compound  system  method  remark  Bader net charge Q_ads [e]  change in surface work function after adsorption [eV]  highest harmonic vibrational frequency of the adsorbate [cm^-1]
Ru(CH3C(CH)CHC(CH2)CH3) adsorbed on Ru(10-15) precovered with 13.3 O per nm²  supercell area of 1.35 nm²  rev-vdW-DF2  the layer rearranges into a higher form than its reference, and a lower one may exist; the search may have missed a lower arrangement of the layer  1.36  -1.90  3121